* Si(111), with one H on each top Si atom, then modified (added H: 1.7 per nm²), recoil ejection of SiH from the surface, COM kick to SiH along the outward normal, E_recoil = 9.896 eV, 3 Si-Si bonds to slab, group's Si at depth 1.50 Å from topmost atom, A_cell = 1.15 nm², T = 0 K, one run: r²SCAN molecular dynamics surface-normal KE of SiH at 97.69 fs 0.40 eV